{"formula": "Hg1 Pb1 Se2", "sg": "No. 38", "xc": "r2SCAN+rVV10", "V/N [A^3/atom]": 26}
{"formula": "magnesium metastannate", "sg": "No. 63", "xc": "DFT-PBEsol", "effective mass of electrons [m_0]": 0.24}